First-principles data

P21/c monoclinic phase of HfO2 with La dopants at 12.5% of cation sites and charge-neutralizing O vacancies at 3.12% of sites, Hf28La4O62 SQS supercell, one configuration, matched to the polar phase's (001) plane at 0% biaxial strain, own lowest-energy orientation by r2SCAN+rVV10 => La effective coordination number 6.6, average first-shell bond length of La 2.390 Å, Hf effective coordination number 6.5, average first-shell bond length of Hf 2.121 Å, O effective coordination number 3.2, average first-shell bond length of O 2.133 Å
m-phase HfO2 (P21/c) containing lanthanum at 6.25% and niobium at 6.25% of all cations, no applied stress, one SQS realization with cell contents Hf28La2Nb2O64 by r2SCAN+rVV10 => La effective coordination number 6.7, average first-shell bond length of La 2.348 Å, Hf effective coordination number 6.7, average first-shell bond length of Hf 2.129 Å, Nb effective coordination number 6.4, average first-shell bond length of Nb 2.042 Å
non-polar orthorhombic (Pbcn) HfO2 with La on 6.25% of the cation sites and compensating vacancies on 1.56% of the O sites, stress-free, one quasi-random Hf30La2O63 cell by r2SCAN+rVV10 => La effective coordination number 6.0, average first-shell bond length of La 2.380 Å, Hf effective coordination number 5.7, average first-shell bond length of Hf 2.080 Å, O effective coordination number 2.8, average first-shell bond length of O 2.085 Å
antipolar orthorhombic Pbca Hf0.5Zr0.5O2 with a lanthanum cation fraction of 6.25% and a compensating oxygen-vacancy concentration of 1.56% of O sites, Hf15Zr15La2O63 SQS supercell, one configuration, matched to the polar phase's (001) plane at +1% biaxial strain, own lowest-energy orientation by r2SCAN+rVV10 => La effective coordination number 6.5, average first-shell bond length of La 2.394 Å, Hf effective coordination number 6.8, average first-shell bond length of Hf 2.139 Å, Zr effective coordination number 6.6, average first-shell bond length of Zr 2.151 Å
La/Mo co-doped orthorhombic Pbcn HfO2 with 6.25% La and 3.12% Mo on the cation sites, no applied stress, one SQS realization with cell contents Hf29La2MoO64 by r2SCAN+rVV10 => La effective coordination number 6.4, average first-shell bond length of La 2.387 Å, Hf effective coordination number 5.8, average first-shell bond length of Hf 2.084 Å, Mo effective coordination number 5.2, average first-shell bond length of Mo 1.897 Å
antipolar Pbca phase of ZrO2 with 6.25% of the cations replaced by La, another 3.12% by Si and 1.56% of the O atoms removed for charge compensation, no applied stress, one SQS realization with cell contents Zr29La2SiO63 by r2SCAN+rVV10 => La effective coordination number 6.9, average first-shell bond length of La 2.394 Å, Zr effective coordination number 6.6, average first-shell bond length of Zr 2.145 Å, Si effective coordination number 4.0, average first-shell bond length of Si 1.679 Å
perovskite SrTiO3:La,Ga (4 La_Sr + 4 Ga_Ti per 8 f.u.), single SQS, zero stress, space group P1 by r2SCAN+rVV10 (remark: not checked against measurements) => effective coordination number (ECoN) of La 10.1, maximum displacement of lanthanum atoms from their ideal sites 0.09 Å, average bond length dav of Ti 1.946 Å, min. Ti bond length 1.885 Å, effective coordination number (ECoN) of Ti 6, maximum displacement of titanium atoms from their ideal sites 0.04 Å
polar orthorhombic (Pca21) HfO2 with La on 6.25% of the cation sites and compensating vacancies on 1.56% of the O sites, (111) film at -2% biaxial strain, one quasi-random Hf30La2O63 cell by r2SCAN+rVV10 => La effective coordination number 6.5, average first-shell bond length of La 2.375 Å, Hf effective coordination number 6.6, average first-shell bond length of Hf 2.116 Å, O effective coordination number 3.3, average first-shell bond length of O 2.120 Å
antipolar o-ZrO2 (Pbca) with 12.5% of cation sites occupied by La and 12.5% by Ta, no applied stress, one SQS realization with cell contents Zr24La4Ta4O64 by r2SCAN+rVV10 => La effective coordination number 6.8, average first-shell bond length of La 2.374 Å, Zr effective coordination number 6.7, average first-shell bond length of Zr 2.156 Å, Ta effective coordination number 6.5, average first-shell bond length of Ta 2.045 Å
rutile TiO2 with 2 La for Ti and 2 F for O in 8 formula units, lowest arrangement found, stress-free, space group P1 by r2SCAN+rVV10 (remark: not checked against measurements; the rutile cell is partly reconstructed) => effective coordination number (ECoN) of La 5.7, maximum displacement of lanthanum atoms from their ideal sites 0.87 Å, maximum displacement of oxygen atoms from their ideal sites 0.74 Å, maximum displacement of fluorine atoms from their ideal sites 0.42 Å
m-phase HfO2 (P21/c) containing lanthanum at 6.25% and niobium at 6.25% of all cations, Hf28La2Nb2O64 SQS supercell, one configuration, matched to the polar phase's (001) plane at 0% biaxial strain, own lowest-energy orientation by r2SCAN+rVV10 => La effective coordination number 6.7, average first-shell bond length of La 2.346 Å, Hf effective coordination number 6.7, average first-shell bond length of Hf 2.128 Å, Nb effective coordination number 6.4, average first-shell bond length of Nb 2.042 Å
polar o-ZrO2 with 6.25% of the cations replaced by La and 1.56% of the O sites left vacant as compensation, (111) film, +2% epitaxial strain, one Zr30La2O63 SQS supercell by r2SCAN+rVV10 => La effective coordination number 6.6, average first-shell bond length of La 2.412 Å, Zr effective coordination number 6.5, average first-shell bond length of Zr 2.151 Å, O effective coordination number 3.3, average first-shell bond length of O 2.157 Å